V3W2C2N3 (R3m) by r2SCAN → calculated energy gap 0.0 eV
Mn6CN2 (P-31m), P = 15 GPa by r2SCAN → calculated energy gap 0.0 eV
PbLaN (P4/nmm) by vdW-DF3-opt1 → calculated energy gap 0.0 eV
NaLaHf2O6 (P4/mmm) by HSE06@PBE → calculated energy gap 5.4 eV
HfCr3N2 (P4mm) by r2SCAN (remark: doubtful) → calculated energy gap 0.0 eV
Cs2FeBrF6 (I4/mmm), +2.4% strain along [110], no Poisson relaxation by HSE12 → calculated energy gap 3.7 eV
Ta2Mo2S7Te (P3m1), -0.5% axial strain in the [1-100] direction by rev-vdW-DF2 → calculated energy gap 0.0 eV
CoAg2Al2 (Imm2) by LDA → calculated energy gap 0.0 eV
Li3MgRh4Zn4 (Cm) by r2SCAN → calculated energy gap 0.0 eV
LuHfNO2 (Imma) by vdW-DF-C09 → calculated energy gap 0.7 eV
AlGa4NP4 (R3m), -4.5% equibiaxial strain in (0001) by r2SCAN → calculated energy gap 0.3 eV
ScHfLuTi5 (Amm2) by mBEEF → calculated energy gap 0.0 eV